amorphous InGaZnO4 (cooled at 270 K/ps), Zn atom (bonded to 4 O at 1.88 to 2.13 Å), defect-free, quenched sample 4 by HSE06 on r2SCAN geometries (remark: such values missed their lab check; a learned potential made the glass) -> zinc-67 quadrupolar coupling C_Q -25.4 MHz
amorphous In-Ga-Zn-O (In:Ga:Zn = 3:1:1), O atom (bonded to 2 In and 1 Ga; 3.39 Å from the defect) at interstitial H (charge +1; as a hydroxyl; nearest metals Ga at 2.5 Å, Zn at 2.6 Å, In at 2.7 Å, In at 2.9 Å and In at 3.1 Å) by r2SCAN meta-GGA (remark: not checked against measurements; a learned potential made the glass; without the cell's charged background, about 0.2 eV higher per unit of positive charge; with the core hole its sign may differ) -> initial-state O 1s binding energy relative to the average for oxygen in the defect-free film 0.40 eV, initial-state oxygen 1s core-electron binding energy minus that of the same atom without the defect -0.23 eV
NbSi2 (P6222), antisite disorder, long-range order parameter 0.76, where 1 is ordered and 0 random, atoms at rest, averaged over directions by LDA + Kubo-Greenwood on PBEsol geometries (remark: not checked against measurements) -> residual electrical resistivity 202 micro-ohm cm
alpha-Si3N4 (P31c), interstitial Cr, with the pure elements as reservoirs by rev-vdW-DF2 with HSE06 band edges (remark: a lower state may be missing; not checked against measurements) -> ΔH_f (E_F = E_VBM + E_g/2) 3.25 eV, favored charge state for the Fermi level at the gap center 1 e
elementary step CH₃CHOH* + * → CH₂CHOH* + H* on Ir(111) by rev-vdW-DF2 -> length of the breaking C-H bond in the transition state 1.48 angstrom, TS imaginary mode frequency with a frozen slab (absolute value) 744 cm-1, net adsorbate charge at the transition state from Bader analysis 0.00 e, ZPE(TS) − ZPE(reactant state) -0.14 eV
the aqueous cleavage of the Si-O bond of SiF3-OSi(OH)3 (a cluster model of SiO2) by OH⁻, 3 further explicit waters, etchant at 1 mol/L, associative path by ωB97M-V/SMD//B3LYP-D4 (remark: this method missed its lab check) -> reactant-complex free energy at 25 °C, referenced to the free reactants -23.6 kJ/mol, G(first intermediate, adduct) − G(separated reactants) at 25 °C -90.8 kJ/mol, relative free energy of TS2 at 25 °C (Si-O bond formation, separated reactants taken as zero) -52.2 kJ/mol, ΔG(separated reactants → adduct Int2) at 25 °C -61.1 kJ/mol, free energy of TS3 with respect to the isolated reactants at 25 °C for Si–O bond cleavage with 3 hydrogen transfers -20.9 kJ/mol, Gibbs free energy change from the separated reactants to the product complex at 25 °C -80.7 kJ/mol
anatase (titanium dioxide), nitrogen substituting for oxygen (NO), charge 0, spin 1/2, about C2v symmetry, nucleus: O with 3 Ti at 1.92 to 1.99 Å, 3.12 Å from the atom with the most spin, mean of 2 alike by PBEsol on HSE06 geometries (remark: this charge is never the stable one) -> ¹⁷O A_iso -0.55 MHz, ¹⁷O anisotropic HFCC A_aniso (A∥ = A_iso + 2A_aniso) -1.96 MHz, Voronoi spin population of the atom 0.013 electrons
GaN(112̄0) surface without adsorbates, reaction NH3(g) → NH2* + H* (dissociative adsorption; NH2 goes to the Ga atom and H to the N atom) at two bonded surface atoms (bare Ga and bare N), 1.14 nm² surface cell by r2SCAN+rVV10 -> Bader atomic charge Q(Ga) of the reacting atom in the transition-state structure 1.67 e, Bader atomic charge Q(H) of the reacting atom in the transition-state structure 0.49 e
atomic Mo adsorbed on Mo(321) precovered with 7.2 Cl per nm², 1.11 nm² cell by r2SCAN+rVV10//rev-vdW-DF2 (remark: the same calculation in rev-vdW-DF2 missed its lab check on clean surfaces) -> E_f vs. bulk Mo 0.57 eV, change in adsorption energy relative to the clean surface (positive = weaker binding) -0.01 eV
gas-phase reaction SiCl3OH → SiCl2O + HCl by ωB97M(2)//PBE0-D3(BJ) (remark: not checked against measurements) -> reaction enthalpy at 298 K 277.4 kJ/mol
gaseous GaH2Cl, name: chlorodihydridogallium by PBE0-D3(BJ)//ωB97X-D3(BJ) -> IP_vert 10.76 eV
one added water molecule (whole or as two hydroxyls) in amorphous In-Ga oxide (In:Ga = 1:2), at a site beside a void where it rests at charge 0 as two hydroxyls, with O bonded to Ga at 1.84 Å, Ga at 1.94 Å, and O bonded to Ga at 1.93 Å, Ga at 2.01 Å by r2SCAN meta-GGA (remark: a learned potential made the glass; not checked against measurements, and a related check on crystals missed; one site in one model) -> reaction energy for dissociation of the molecule into two hydroxyls -1.04 eV
V_Mo–H_ad complex (V = vanadium) in free-standing ML 2H-MoTe₂ by r2SCAN+rVV10 (remark: the same atoms are lower as another defect; such values missed their lab check) -> trap level E_t − E_v (1+/0) -0.18 eV, trap depth E_c − E_t (1+/0) 1.35 eV, vacuum-aligned ε(+1/0) -5.25 eV, trap level E_t − E_v (0/1-) 1.28 eV, trap depth E_c − E_t (0/1-) -0.10 eV, vacuum-aligned ε(0/-1) -3.80 eV
amorphous ternary oxide containing indium and zinc in a mole ratio of 1 to 5, Zn atom (bonded to 4 O; 2.41 Å from the defect) at interstitial H (charge -1; as H on metal; nearest metals Zn at 1.6 Å, Zn at 1.7 Å, Zn at 2.4 Å, Zn at 2.6 Å and Zn at 3.1 Å) by LAK on r2SCAN geometries (remark: such values missed their lab check; a learned potential made the glass; usually not the lowest form at this charge) -> zinc-67 quadrupolar coupling C_Q 33.3 MHz
SiOₓ (amorphous, x = 1.75, cell formula Si₄₀O₇₀), one H2O molecule, saddle point at a single cell's diffusion bottleneck, in an Si7O6 ring, centered 2.37 Å from the closest atom of the guest-free glass, closest contact d(H–O) = 1.94 Å by r2SCAN+rVV10 (remark: the glass is a bond-switching model) -> 7th highest harmonic frequency of the guest (host atoms fixed) 250 cm-1, 8th highest harmonic frequency of the guest (host atoms fixed) 180 cm-1
exchange reaction RhCl(PF₃)₂(g) + AlH₃(g) → RhH(PF₃)₂(g) + AlH₂Cl(g) by collision theory for hard spheres 5 Å across (remark: not checked against measurements; no saddle was found, and the real rate may be far lower; the pair may be trapped as a complex) -> log10 k_∞ at 100 °C (upper limit, k_∞ in cm³ molecule⁻¹ s⁻¹) -9.4, log10 k_∞ at 200 °C (upper limit, k_∞ in cm³ molecule⁻¹ s⁻¹) -9.3, log10 k_∞ at 300 °C (upper limit, k_∞ in cm³ molecule⁻¹ s⁻¹) -9.3, log10 k_∞ at 400 °C (upper limit, k_∞ in cm³ molecule⁻¹ s⁻¹) -9.2